First-principles data

r2SCAN+rVV10 gives a single Mo adatom on the Mo_0.75Sn_0.25 surface alloy on Mo(110) (alloyed in the top layer only) (remark: not checked against measurements; the added element's arrangement is assumed) a hopping diffusion barrier in the easiest direction of 1.534 eV and a barrier for exchange with a surface atom of 2.107 eV. DFT (PBEsol) gives a single Co adatom on one pseudomorphic layer of Mo grown on Ru(0001) (remark: not checked against measurements; functionals disagree on its spin; the added element's arrangement is assumed) a hopping diffusion barrier in the easiest direction of 0.314 eV. DFT (PBEsol) predicts that a single Mg adatom on the Cu(100) surface (remark: the same calculation in r2SCAN+rVV10 missed its lab check on barriers) has a hopping diffusion barrier in the easiest direction of 0.282 eV.